crystal  symmetry  system  theory  remark  ΔE_sub [eV]
LaPd2In  P63/mmc, #194  substitutional strontium on the lanthanum site (SrLa), 1 in 8  GGA-PBEsol  -  0.73
AuAlV2O7  C2, #5  substitutional molybdenum on the vanadium site (Mo_V), 1 in 6  revPBE  doubtful: it includes the strain energy of another functional's geometry  2.31